We ran optPBE-vdW on FeBaSeO6 [#5] (ferromagnetic alignment) and found that its net spin moment is 0.22 μ_B/atom. When ScLaAl2O6 [P-3m1] is calculated with DFT-PBEsol, the elastic stiffness constant C13 is 154.4 GPa, the elastic stiffness constant C33 is 279.6 GPa, the elastic stiffness constant C44 is 119.0 GPa, the νH is 0.325, the longitudinal sound speed in the polycrystalline material is 7.570 km s⁻¹ and the shear sound speed (polycrystalline) is 3.852 km s⁻¹.